First-principles data

Task: estimate the DFT-r2SCAN result for the (112) intermetallic Fe2RhPd surface (I4/mmm).
Answer: E_vac − E_F 4.66 eV

Task: estimate the DFT-PBEsol result for the (001) intermetallic Th4CoPd14In surface (C2/m).
Answer: E_vac − E_F 4.24 eV

Q: What does DFT-r2SCAN give for the (331) intermetallic Mn2CuAl surface (Fm-3m)?
A: The E_vac − E_F is 4.30 eV.

Task: estimate the DFT-r2SCAN result for the (010) intermetallic Ni13Pt2 surface (P-1).
Answer: E_vac − E_F 4.55 eV